{"compound": "Ca2AuO2I", "space_group": "R-3m", "method": "PBEsol", "remark": "without LO-TO splitting", "highest-frequency Γ mode without LO–TO splitting [1/cm]": 595}
{"compound": "AgBi₃S₆", "space_group": "#2", "system": "[010] axis strained uniaxially by -1.6%", "method": "PET-OMat-S (machine-learned potential)", "remark": "without LO-TO splitting", "highest-frequency Γ mode without LO–TO splitting [1/cm]": 315}
{"compound": "ordered PbS₀.₂₅Se₀.₅Te₀.₂₅", "space_group": "#160", "system": "at 2 GPa", "method": "HSE06", "remark": "without LO-TO splitting", "highest-frequency Γ mode without LO–TO splitting [1/cm]": 209}
{"compound": "B₂BaHfO₆", "space_group": "#148", "method": "PBEsol", "remark": "without LO-TO splitting", "highest-frequency Γ mode without LO–TO splitting [1/cm]": 1249}